Simulation summary

We ran DFT-r2SCAN on an In atom (bonded to 6 O; 3.70 Å from the defect) at an O vacancy holding two H (charge +2; as one H on metal and a hydroxyl; the missing O was bonded to 2 In, 1 Ga and 1 Zn; nearest metals Ga at 1.7 Å, Zn at 2.2 Å, In at 2.3 Å, In at 2.3 Å and In at 3.7 Å) in amorphous phase of InGaZnO₄ (270 K/ps quench) (remark: such values missed their lab check, which had only other elements; a learned potential made the glass) and found that its quadrupole coupling C_Q of ¹¹⁵In is 191 MHz and its field-gradient asymmetry η is 0.33.